Simulation summary

At the r²SCAN level, the (11-20) surface plane of delafossite silver indium oxide [R-3m, no. 166] (outermost layer AgInO2, subsurface AgInO2) shows an outer atoms move out from slab middle (Ag) of -0.20 Å, an outer atoms move out from slab middle (In) of -0.15 Å and an outer atoms move out from slab middle (O) of 0.00 Å.

According to r2SCAN with HSE06 band edges, a substitutional S impurity at the O site in In2O(PO4) [P-1, no. 2] (site multiplicity 2, Wyckoff letter i, coordinates 0.26, 0.99, 0.04) has a unpaired electrons (charge +2) of 0.00, a unpaired electrons (charge +1) of 1 and a unpaired electrons (charge 0) of 0.00.